Calculated properties

PET-MAD-S 1.6 (machine-learned potential) gives LiBaSr3B3N6 (R-3m) a formation enthalpy of -1.29 eV/atom.